Calculated properties

crystal	symmetry	system	method	remark	result	experimental value
scandium vanadium oxide (Sc2V3O6)	Pnma, orthorhombic	-	r²SCAN+U	-	largest atomic moment 2.15 μB; magnetisation 0.00 T; lead of parallel spins over the best other order -195 meV per magnetic atom	-
CuPt-ordered Ga2SbAs	-	(11-20)-oriented surface	r²SCAN+rVV10	-	ionization energy 4.84 eV	-
Sb2B9N9	P321	(11-23) surface	r²SCAN+rVV10	may be polar	surface energy 2.03 J/m²	-
tungsten molybdenum nitride (WMo2N3)	Cm, monoclinic	-	r²SCAN	-	magnetic moment 0.00 μB per atom	-
Mn2O3	R-3	-	r²SCAN+U	-	density 5.11 g/cm³; energy above competing phases 29 meV/atom	Mn2O3 (phase not stated): density = 4810 kg/m³
intermetallic Ti4Ru3Cu3	P21/m, monoclinic	-	r²SCAN	-	density 8.31 g/cm³; energy above competing phases 9 meV/atom; cohesive energy 5.47 eV/atom; states at Fermi level 0.39 per eV per atom	-
intermetallic ScMnInBi3	P2, monoclinic	-	r²SCAN+rVV10	-	calculated band gap 0.00 eV	-
platinum molybdenum oxide (Pt2MoO7)	P21/c, monoclinic	-	HSE	-	calculated least direct gap 1.58 eV	-
manganese aluminum silicide (MnAlSi)	P4/nmm, tetragonal	-	r²SCAN	-	formation energy -0.32 eV per atom	-
intermetallic Mn3Pd	Pm-3n, cubic	(210)-oriented surface	r²SCAN	-	work function 4.06 eV	-
Co4 Ge1 Si1	Pna21, orthorhombic	double counting: fixed, bands: pbesol, kelvin: 600	PBEsol+DMFT at 600 K with a fixed double counting	-	magnetic ions' share of the states at the poorer edge of the gap by DMFT, taken as 0 if there is no gap or a wide band sets it 0.00 %	-
beta-Ca(BH4)2	P42/m, tetragonal	-	r²SCAN	-	volume 8.9 Å³ per atom	-
titanium vanadium molybdenum carbide (Ti3V2Mo3C8)	P63/mmc, hexagonal	-	r²SCAN	-	bulk modulus 315 GPa	-
rhodium ruthenium oxide (RhRu2O6)	Pnnm, orthorhombic	-	r²SCAN	-	calculated band gap 0.00 eV	-
platinum sulfide (Pt3S2)	R-3m, rhombohedral	-	r²SCAN+rVV10	-	magnetic moment 0.00 μB per atom	-
Cu1 O5 Se2	C2/c, monoclinic	-	r²SCAN+U+rVV10	-	formation energy -0.85 eV per atom	-
Sr4CaSi2	P63/mmc	-	r²SCAN	-	volume 38.9 Å³ per atom	-
F1 Li1 O4 P1 V1	P-1, triclinic	-	r²SCAN+U	-	swelling with the Li, against the emptied crystal 7.7 %; mean voltage for removing all the Li 3.82 V; mean binding energy of the Li 3.82 eV; energy above rivals with all the Li removed -3 meV per atom; specific energy as a cathode for Li 596 Wh/kg	-
Mn1 O3 Po1	Pbca, orthorhombic	-	r²SCAN+U	-	formation energy -1.47 eV per atom	-
Ba6 O1 S1 Si2	R-3, rhombohedral	-	r²SCAN+rVV10	-	density 4.47 g/cm³; energy above competing phases 84 meV/atom; cohesive energy 4.16 eV/atom	-
copper silver phosphide (Cu2AgP2)	P-1, triclinic	-	r²SCAN+rVV10	-	volume 15.6 Å³ per atom	-
3R-CuCrO2	-	-	r²SCAN+U+rVV10	-	density 5.66 g/cm³; energy above competing phases -59 meV/atom	-
tantalum niobium carbide (Ta2Nb2C3)	C2/m, monoclinic	-	r²SCAN	-	bulk modulus 267 GPa	-
Al1 O4 P1	I-42m, tetragonal	-	DD-RSH-CAM	-	calculated excess of the least direct gap over the band gap by DD-RSH-CAM 0.89 eV	-